Simulation summary

formula & space group & theory & result \\
\hline
Mo$_{3}$Re$_{2}$W$_{3}$Zr$_{4}$ (01$\bar{1}$8) surface & R$\bar{3}$m & r²SCAN & surface energy σ 3.03 J m⁻² \\
CuRbS$_{2}$SeTh & Cmcm & r²SCAN & formation energy -1.65 eV atom⁻¹ \\